| crystal | system | theory | remark | result |
|---|---|---|---|---|
| cubic zinc-blende AlN with 25% of the cations substituted by B | unstressed, disorder represented by a single Al₃₆B₁₂N₄₈ quasirandom cell | DFT (PBEsol) | the same calculation in HSE06 missed its lab check | calculated band gap (counting any defect levels) 2.99 eV |
| B-alloyed layered hexagonal AlN (buckling fixed at zero) with an overall B cation fraction of 16.7% and doped and undoped layers alternating along the c axis | Al₄₀B₈N₄₈ supercell, zero stress | DFT (PBEsol) | the same calculation in HSE06 missed its lab check | calculated band gap (counting any defect levels) 2.97 eV |
| perovskite SrTiO3 with 1 La for Sr and 1 Ga for Ti in 8 formula units | one quasi-random cell, stress-free, space group P1 | HSE06 on r2SCAN+rVV10 geometries | not checked against measurements; its symmetry isn't settled | calculated band gap 3.54 eV |
| zinc blende Al0.67Sc0.33N with Mg on 6.25% of the cation sites and compensating vacancies on 2.08% of the N sites | stress-free, one quasi-random Al29Sc16Mg3N47 cell | DFT (PBEsol) | the same calculation in HSE06 missed its lab check | calculated band gap (counting any defect levels) 1.46 eV |
| monoclinic (P21/c) ZrO2 | stress-free | hybrid DFT (HSE06) | - | calculated band gap 5.30 eV |
| polar orthorhombic ZrO₂ (space group 29) with cation-site Y at 6.25% and compensating O vacancies on 1.56% of the O sublattice | (111) film, -2% epitaxial strain, one Zr₃₀Y₂O₆₃ SQS supercell | HSE06 on r2SCAN+rVV10 geometries | not checked against measurements | calculated band gap (counting any defect levels) 4.79 eV |
| wurtzite Al0.75Sc0.25N with Ga on 8.33% of the cation sites | (0001) film at 0% biaxial strain, one quasi-random Al32Sc12Ga4N48 cell, uniform polarization reversal through the layered hexagonal structure | HSE06 on r2SCAN+rVV10 geometries | - | calculated band gap (at the transition state) 2.92 eV |
| P42/nmc tetragonal Hf₀.₅Zr₀.₅O₂, Sc on 6.25% of cation sites, compensating O vacancies on 1.56% of O sites | on a (111) polar-phase template at -2% epitaxial strain, in its own energetically favored orientation, one Hf₁₅Zr₁₅Sc₂O₆₃ quasirandom configuration | DFT (PBEsol) | not checked against measurements; the tetragonal cell is distorted, and is tetragonal only on average | calculated band gap (counting any defect levels) 3.88 eV |
| monoclinic HfO₂ (P21/c) alloyed with Si at 6.25% of the metal sites | on a (001) polar-phase template at 0% epitaxial strain, in its own energetically favored orientation, one Hf₃₀Si₂O₆₄ quasirandom configuration | DFT (PBEsol) | not checked against measurements | calculated band gap (counting any defect levels) 4.08 eV |
| polar orthorhombic Hf₀.₅Zr₀.₅O₂ (space group 29) with cation-site Bi at 18.8% and compensating O vacancies on 4.69% of the O sublattice | zero external stress, one special quasi-random Hf₁₃Zr₁₃Bi₆O₆₁ cell, domain-wall-free switching with interchange of the spacer and polar layers | HSE06 on r2SCAN+rVV10 geometries | includes an atom's hop to another site | calculated band gap (at the transition state) 3.68 eV |
| wurtzite AlN with Y on 16.7% of the cation sites | (0001) film at -3% biaxial strain, one quasi-random Al40Y8N48 cell, uniform polarization reversal through the layered hexagonal structure | HSE06 on r2SCAN+rVV10 geometries | - | calculated band gap (at the transition state) 3.32 eV |
| perovskite SrTiO₃:Zr (1 Zr_Ti per 4 f.u.) | (001) epitaxial film at a biaxial misfit strain of -3%, P4 phase | DD-PBE0 on r2SCAN+rVV10 geometries | not checked against measurements; for one orientation of the dopants | calculated band gap 3.83 eV |
| rutile-based superlattice of TiO₂ and SnO₂ layered parallel to the (001) plane | period: 2 + 2 cation planes, stress: zero, space group: P4̄21m | HSE06 on r2SCAN+rVV10 geometries | not checked against measurements | calculated band gap 3.52 eV |
| Ge-doped, O-deficient polar orthorhombic Pca2_1 ZrO₂ with Ge on 6.25% of cation sites and uncompensated vacancies on 3.12% of O sites | unstressed, disorder represented by a single Zr₃₀Ge₂O₆₂ quasirandom cell | r2SCAN+rVV10 | not checked against measurements | calculated band gap (counting any defect levels) 2.88 eV |
| anatase-phase TiO₂ with 4 La substituted for Ti and 2 O atoms removed in a cell of 8 formula units | lowest-energy arrangement identified, zero stress, space group P21/c | DD-PBE0 on r2SCAN+rVV10 geometries | not checked against measurements; the anatase cell is probably only metastable; the anatase cell is partly reconstructed | calculated band gap 6.43 eV |
| perovskite SrTiO₃:Zr (1 Zr_Ti per 4 f.u.) | (111) film coherently strained to SrRuO₃, space group P1 | DD-PBE0 on r2SCAN+rVV10 geometries | not checked against measurements; for one orientation of the dopants | calculated band gap 3.72 eV |
| rutile-type TiO₂ with 1 substitutional Zn on the Ti sublattice and 1 vacancy on the O sublattice per 16-formula-unit cell | most stable configuration found, cell and ions fully relaxed, Cm symmetry | r2SCAN+rVV10 | not checked against measurements | calculated band gap 2.36 eV |
| Pca2₁ HfO₂ with Gd on 6.25% and Nb on 6.25% of the cation sites | zero external stress, single Hf₂₈Gd₂Nb₂O₆₄ SQS cell, concerted ferroelectric switching by O migration across the cation layers via Pbcm | HSE06 on r2SCAN+rVV10 geometries | 4f levels left out | calculated band gap (at the transition state) 4.72 eV |
| antiparallel bilayer of H-MoTe2 in AbA CbC stacking | stacking listed bottom to top, anions in uppercase | HSE06 on r2SCAN+rVV10 geometries | not checked against measurements | calculated band gap 1.50 eV |
| the 180° domain wall on (21-30) in wurtzite ZnS | an IDB* with a kink every 2½ cells, whose step moves those kinks | HSE06 on r2SCAN+rVV10 geometries | not checked against measurements; small changes of the gap are unreliable | calculated band gap (of a single domain, on the supercell's k-mesh) 3.35 eV; calculated band gap (with the walls, on the supercell's k-mesh) 3.39 eV; valence band edge relative to a single domain's 0.00 eV; conduction band edge relative to a single domain's 0.03 eV |
| tetragonal (P42/nmc) HfO2 with Al on 6.25% of the cation sites, compensating vacancies on 1.56% of the O sites and uncompensated vacancies on 1.56% of the O sites | stress-free, one quasi-random Hf30Al2O62 cell | r2SCAN+rVV10 | not checked against measurements; the tetragonal cell is distorted, and is tetragonal only on average | calculated band gap (counting any defect levels) 1.89 eV |
| Te-doped polar orthorhombic Hf₀.₅Zr₀.₅O₂ (Pca2₁) with Te on 6.25% of cation sites | unstressed, disorder represented by a single Hf₁₅Zr₁₅Te₂O₆₄ quasirandom cell | r2SCAN+rVV10 | not checked against measurements | calculated band gap (counting any defect levels) 3.64 eV |
| non-polar orthorhombic (Pbcn) HfO2 with Yb on 6.25% of the cation sites and compensating vacancies on 1.56% of the O sites | stress-free, one quasi-random Hf30Yb2O63 cell | HSE06 on r2SCAN+rVV10 geometries | not checked against measurements; 4f levels left out | calculated band gap (counting any defect levels) 5.20 eV |
| Ga-doped antipolar orthorhombic Pbca Hf₀.₅Zr₀.₅O₂ with 6.25% Ga on the cation sites and 1.56% charge-compensating O vacancies on the O sites | on a (111) polar-phase template at +2% epitaxial strain, in its own energetically favored orientation, one Hf₁₅Zr₁₅Ga₂O₆₃ quasirandom configuration | HSE06 on r2SCAN+rVV10 geometries | not checked against measurements | calculated band gap (counting any defect levels) 5.40 eV |
| polar orthorhombic (Pca21) HfO2 with Ca on 3.12% of the cation sites and compensating vacancies on 1.56% of the O sites | clamped to the polar phase's (111) plane at -3% biaxial strain, in its own lowest orientation, one quasi-random Hf31CaO63 cell | HSE06 on r2SCAN+rVV10 geometries | not checked against measurements | calculated band gap (counting any defect levels) 5.28 eV |
| monoclinic Hf₀.₂₅Zr₀.₇₅O₂ (P21/c) alloyed with Ce at 6.25% of the metal sites | unstressed, disorder represented by a single Zr₂₃Hf₇Ce₂O₆₄ quasirandom cell | hybrid DFT (HSE06) | not checked against measurements | calculated band gap (counting any defect levels) 4.20 eV |
| polar orthorhombic Hf₀.₅Zr₀.₅O₂ (space group Pca2_1) with 12.5% of the cations replaced by La and 6.25% of the anions replaced by F | zero external stress, single Hf₁₄Zr₁₄La₄O₆₀F₄ SQS cell, lowest-lying free (unconstrained) switching path found, 32-f.u. cell | HSE06 on r2SCAN+rVV10 geometries | - | calculated band gap (at the transition state) 5.67 eV |
| zinc blende AlN with Lu on 41.7% of the cation sites | stress-free, one quasi-random Al28Lu20N48 cell | HSE06 on r2SCAN+rVV10 geometries | this method missed its lab check | calculated band gap (counting any defect levels) 3.71 eV |
| polar orthorhombic Hf₀.₅Zr₀.₅O₂ (space group 29) with cation-site Ca at 3.12% and compensating O vacancies on 1.56% of the O sublattice | zero external stress, single Zr₁₆Hf₁₅CaO₆₃ SQS cell, lowest-lying free (unconstrained) switching path found, 32-f.u. cell | HSE06 on r2SCAN+rVV10 geometries | - | calculated band gap (at the transition state) 5.57 eV |
| wurtzite Al₀.₇₅Sc₀.₂₅N with zirconium substituted on 6.25% of cation sites and a compensating cation-vacancy concentration of 2.08% of cation sites | (0001) film, -3% epitaxial strain, one Al₃₂Sc₁₂Zr₃N₄₈ SQS supercell | HSE06 on r2SCAN+rVV10 geometries | this method missed its lab check | calculated band gap (counting any defect levels) 3.43 eV |
| yttrium and phosphorus co-doped HfO₂, monoclinic P21/c polymorph, 9.38% and 9.38% of cation sites respectively | unstressed, disorder represented by a single Hf₂₆Y₃P₃O₆₄ quasirandom cell | r2SCAN+rVV10 | not checked against measurements | calculated band gap (counting any defect levels) 4.24 eV |
| SrTiO₃-based perovskite alloy with 1 La on the Sr sublattice and 1 Al on the Ti sublattice per 4 formula units | most stable candidate in the search, -1% biaxially strained (001) layer with P2 symmetry | DD-PBE0 on r2SCAN+rVV10 geometries | not checked against measurements; for one orientation of the dopants | calculated band gap 3.59 eV |